Calculated properties

compound & symmetry & case & functional & remark & substitution energy E_sub [eV] \\
\hline
Al1 In3 N8 Sc4 & Pmm2 & C replacing N (site 3 of 6), 1 of 16 replaced & SevenNet-l3i5 (machine-learned potential) & - & 2.70 \\
Bi1 La1 Sb1 Y1 & R3m & Se replacing Sb, 1 of 7 replaced & MACE-MPA-0 (machine-learned potential) & - & -1.42 \\
Ag4InBi & F-43m & Al substituting for In, 1 in 4 & DFT (PBEsol) & - & 0.49 \\
monoclinic lanthanum vanadate & - & Ti replacing vanadium, 1 of 4 replaced & DFT (PBEsol) & doubtful: two programs disagree under PBEsol & 1.38 \\
In1 Pd6 Sb1 & P-6m2 & Zn replacing In, 1 of 6 replaced & HSE06 hybrid DFT & - & 0.54 \\
CuBC4N4 (copper(I) tetracyanoborate) & P-43m & Bi replacing C, 1 of 16 replaced & r2SCAN meta-GGA & doubtful & 4.10 \\
Ba1 O8 Rh4 & R-3m & S replacing O (site 1 of 2), 1 of 16 replaced & DFT (PBEsol) & - & 0.89 \\
InSnSb2 & R-3m & Ga substituting for In, 1 in 7 & WC & doubtful: it includes the strain energy of another functional's geometry & 0.15 \\
Au1 Ca1 O6 Pt2 & C2/m & Cl replacing O (3-fold site), 1 of 18 replaced & DFT (PBEsol) & - & 2.35 \\
Al1 Nb1 O6 Ti1 & Cc & Cd replacing Al, 1 of 4 replaced & DFT (PBEsol) & - & 5.95 \\
In2 N8 Sc3 Y3 & Pm & Ge replacing In (site 1 of 2), 1 of 4 replaced & HSE06 hybrid DFT & doubtful: it includes the strain energy of another functional's geometry & 1.25 \\
C1 Mg2 Rh6 & Fm-3m & P replacing C, 1 of 4 replaced & DFT-LDA & doubtful: it includes the strain energy of another functional's geometry & -0.97 \\
Cu6 Pd1 & R-3m & Pt replacing Cu (site 3 of 3), 1 of 24 replaced & r2SCAN meta-GGA & - & -0.58 \\
C5 Nb2 Si2 Zr1 & P3m1 & Al replacing Si (site 2 of 2), 1 of 8 replaced & r2SCAN meta-GGA & - & -0.14 \\
ordered Ge0.125Si0.875 & P2/c & P replacing Ge, 1 of 4 replaced & r2SCAN meta-GGA & - & 0.29 \\
Ba1 O8 V3 & P21/m & Mn replacing vanadium (site 1 of 3), 1 of 12 replaced & DFT (PBEsol) & - & 3.73 \\